r²SCAN run on LaCo3Cu2 [P6/mmm] finished: CIELAB lightness L* = 81, CIELAB a* = -2, color parameter b* = 1, chroma in the CIE L*a*b* colour space = 2
r²SCAN run on Hf4S [P2/c] finished: CIELAB lightness L* = 78, CIELAB a* = -2, color parameter b* = 4, chroma in the CIE L*a*b* colour space = 5
r²SCAN run on orthorhombic LaZn [#63] finished: CIELAB lightness L* = 85, CIELAB a* = 0.00, color parameter b* = 2, chroma in the CIE L*a*b* colour space = 2
r²SCAN run on orthorhombic V3Ru7 [#71] finished: CIELAB lightness L* = 87, CIELAB a* = 0.00, color parameter b* = -1, chroma in the CIE L*a*b* colour space = 1
r²SCAN run on tetragonal DyCuAs2 [#129] finished: CIELAB lightness L* = 72, CIELAB a* = 5, color parameter b* = 5, chroma in the CIE L*a*b* colour space = 7
r²SCAN run on orthorhombic Y6Ni2Zn [#71] finished: CIELAB lightness L* = 79, CIELAB a* = 1, color parameter b* = 3, chroma in the CIE L*a*b* colour space = 3
r²SCAN run on monoclinic YAu6In [#12] finished: CIELAB lightness L* = 86, CIELAB a* = 0.00, color parameter b* = 8, chroma in the CIE L*a*b* colour space = 8
r²SCAN run on VWRu2 [P4/mmm] finished: CIELAB lightness L* = 83, CIELAB a* = 0.00, color parameter b* = 0.00, chroma in the CIE L*a*b* colour space = 1
r²SCAN run on tetragonal YPdSn2 [#129] finished: CIELAB lightness L* = 78, CIELAB a* = 0.00, color parameter b* = 0.00, chroma in the CIE L*a*b* colour space = 0.00
r²SCAN run on tetragonal Mo2NiB2 (molybdenum nickel boride) [#127] finished: CIELAB lightness L* = 78, CIELAB a* = 3, color parameter b* = 0.00, chroma in the CIE L*a*b* colour space = 3
r²SCAN run on tetragonal LuRu2Si2 [#139] finished: CIELAB lightness L* = 73, CIELAB a* = -2, color parameter b* = 6, chroma in the CIE L*a*b* colour space = 6
r²SCAN run on orthorhombic ScMg5Pd2 [#71] finished: CIELAB lightness L* = 83, CIELAB a* = 4, color parameter b* = 0.00, chroma in the CIE L*a*b* colour space = 4
r²SCAN run on Mg3ZnAl [C2/m] finished: CIELAB lightness L* = 93, CIELAB a* = 0.00, color parameter b* = -1, chroma in the CIE L*a*b* colour space = 1
r²SCAN run on tetragonal VCo3In2 [#123] finished: CIELAB lightness L* = 78, CIELAB a* = -2, color parameter b* = -1, chroma in the CIE L*a*b* colour space = 2
r2SCAN+rVV10 run on rhombohedral MgTlP [#166] finished: CIELAB lightness L* = 70, CIELAB a* = 2, color parameter b* = -11, chroma in the CIE L*a*b* colour space = 11
r²SCAN run on orthorhombic CaPd3Ga5 [#63] finished: CIELAB lightness L* = 80, CIELAB a* = 3, color parameter b* = 6, chroma in the CIE L*a*b* colour space = 7